Calculated properties

CdZnSeTe (P3m1), (11-20) face, 6.5 Å thin film by PBE+D3(BJ) -> electron affinity χ 3.82 eV
B2 ruthenium monoaluminide (Pm-3m), (110) face, 6.3 Å thin film by r2SCAN (remark: doubtful: it includes the strain energy of another functional's geometry) -> surface formation energy 2.39 J/m^2
SnPb3Se4 (Pm-3m), neutral lead vacancy, relative to the pure elements, supercell of 32 atoms by RPBE -> energy of formation 2.43 eV
wurtzite cadmium(II) sulfide, substitutional manganese impurity at the cadmium site, 1 out of 18 by PBEsol -> total spin magnetic moment of the cell 5 Bohr magnetons, max. atomic spin moment ms 4.497 Bohr magnetons